Simulation summary

Within HSEsol, ordered Ba0.75Sr0.25SnO3 (Pmm2, #25) is found to have a calculated band gap of 2.63 eV. Within DFT-PBE, the Heusler-type Mn3Si(110) surface (8.0 Å film) is found to have a mean distance to the nearest neighbour of 2.424 Å, a distance between the film's outermost nuclei of 6.078 Å and a shortest distance between two atoms of 2.402 Å. Within DFT-PBEsol, the VGe2Sb(11-20) surface (R3m, #160) (5.5 Å film) is found to have a mean distance to the nearest neighbour of 2.511 Å, a distance between the film's outermost nuclei of 4.429 Å and a shortest distance between two atoms of 2.258 Å. ordered PtNiSi0.5Ge1.5 (Pm, #6) was studied in optB88-vdW, where its density of states within about 0.4 eV of the Fermi level equals 0.335 states/eV per atom. Within DFT-r2SCAN, a Cd_Ga center (next to 1 Ga and 3 Se) in ordered GaSe0.5S0.5 (P-6m2, #187) (1 in 16) (remark: doubtful: the moment doesn't fit the electron count, so bands are partly filled on this k-mesh) is found to have a net spin moment of the cell of 0.590 μB and a largest spin moment on one atom of 0.033 μB. Within DFT-r2SCAN, a Cd_In center (site 3 of 5) in La3In8Pb (Pmmm, #47) (12.5% Cd) is found to have a lattice constant a of 4.769 Å, a lattice constant b of 4.831 Å, a lattice constant c of 14.25 Å, a mean distance from the doped site to its 12 nearest neighbours of 3.363 Å and a change in volume per atom of -0.306 %. Within PBE+D3, a slab cut parallel to the (110) plane of BeSnP2 (about 10 Å thick (on the ordered crystal's own axes), with Sb for the outermost P) is found to have an ionization potential of 4.57 eV. The (0001) surface of hcp Rh (P63/mmc) (4.3 Å film) was studied in WC, where its calculated band gap equals 0.00 eV. When bulk Rh (Fm-3m) is measured, the band gap is 0 eV (a metal, no gap). Within SevenNet-l3i5 (machine-learned potential), the Ga2Al2GeO8(001) surface (C2/m, #12) (7.6 Å film) is found to have a surface energy of 1.09 J/m². Within DFT-PBEsol, In3Al2P3As2 (R3m) is found to have a lattice constant a of 4.092 Å and a lattice constant c of 50.31 Å. Al2B2As3Sb (Cm, #8) was studied in DFT-PBEsol, where its bulk modulus equals 64 GPa. Within DFT-r2SCAN, an As_S center (site 1 of 2) in a sheet of Hf3S5Se (5% As) is found to have a height between the outermost atoms of 3.100 Å, a mean distance from the doped site to its 3 nearest neighbours of 2.671 Å and a change in area per atom of -0.407 %.